Simulation summary

AlCo$_{2}$Ta (No. 225), Zn dopant on a Co site, site fraction 1/16 by MS-PBEl => net spin moment of the cell 15 μB, largest spin moment on one atom 1.190 μB